First-principles data

Formula, Space group, System, Theory, Remark, γ_surf [J/m^2]
Ni2Pt (100), C2/m, 15.4 Å film, DFT (r2SCAN), -, 2.16
Ta2SnSe4, Imm2, "(100) surface, 8.5 Å film", SevenNet-l3i5 (machine-learned potential), -, 0.70
WB2, R-3m, "(11-20) surface, 11.7 Å film", r2SCAN+SOC, -, 3.55
AuRbCsP (110), Ama2, 12.2 Å film, PET-MAD-S 1.6 (machine-learned potential), -, 0.44
La2AuGe, Fm-3m, "(110) surface, 7.9 Å film", HISS+SOC, doubtful: it includes the strain energy of another functional's geometry, 0.79
Ga2In3P5 (100), C2, 4.5 Å film, DFT (r2SCAN), -, 1.17
MoV2Ti (110), Fm-3m, 8.6 Å film, DFT (r2SCAN), -, 2.41
Ni4ScMg3 (110), P4/mmm, 8.7 Å film, GAM, doubtful: it includes the strain energy of another functional's geometry, 1.47